the gas-phase reaction YCl3(NH2Me) → YCl3 + MeNH2 was studied in PBE0-D3(BJ), where its length of the Y-N bond to the dissociating ligand before dissociation equals 2.404 Å, its Wiberg-Mayer bond order to the leaving group (total) equals 0.42, its reciprocal of the compliance constant of the bond that breaks equals 99 N/m, its QTAIM charge of the leaving ligand in the reactant equals 0.09 e and its electronic bond dissociation energy without fragment relaxation equals 166 kJ/mol.
the gas-phase reaction YCp3(NHMe2) → YCp3 + HNMe2 was studied in PBE0-D3(BJ), where its length of the Y-N bond to the dissociating ligand before dissociation equals 2.594 Å, its Wiberg-Mayer bond order to the leaving group (total) equals 0.32, its reciprocal of the compliance constant of the bond that breaks equals 53 N/m, its QTAIM charge of the leaving ligand in the reactant equals 0.04 e and its electronic bond dissociation energy without fragment relaxation equals 105 kJ/mol.
Within PBE0-D3(BJ), the gas-phase reaction YCl2(hmds) → YCl2 + hmds (hmds: bis(trimethylsilyl)amido) is found to have a length of the Y-N bond to the dissociating ligand before dissociation of 2.152 Å, a Wiberg-Mayer bond order to the leaving group (total) of 0.76, a reciprocal of the compliance constant of the bond that breaks of 190 N/m, a QTAIM charge of the leaving ligand in the reactant of -0.61 e and an electronic bond dissociation energy without fragment relaxation of 538 kJ/mol.
Within PBE0-D3(BJ), the gas-phase reaction YCp2(NCO) → YCp2 + NCO is found to have a length of the Y-N bond to the dissociating ligand before dissociation of 2.186 Å, a Wiberg-Mayer bond order to the leaving group (total) of 0.69, a reciprocal of the compliance constant of the bond that breaks of 198 N/m, a QTAIM charge of the leaving ligand in the reactant of -0.80 e and an electronic bond dissociation energy without fragment relaxation of 534 kJ/mol.
the gas-phase reaction Y(guan)3 → Y(guan)2 + guan (guan: N,N'-diisopropyl-2-dimethylamidoguanidinato) was studied in PBE0-D3(BJ), where its length of the Y-N bond to the dissociating ligand before dissociation equals 2.367 Å, its Wiberg-Mayer bond order to the leaving group (total) equals 0.86, its QTAIM charge of the leaving ligand in the reactant equals -0.74 e and its electronic bond dissociation energy without fragment relaxation equals 560 kJ/mol.
the gas-phase reaction YCl3(NH3) → YCl3 + NH3 was studied in PBE0-D3(BJ), where its length of the Y-N bond to the dissociating ligand before dissociation equals 2.421 Å, its Wiberg-Mayer bond order to the leaving group (total) equals 0.42, its reciprocal of the compliance constant of the bond that breaks equals 94 N/m, its QTAIM charge of the leaving ligand in the reactant equals 0.09 e and its electronic bond dissociation energy without fragment relaxation equals 153 kJ/mol.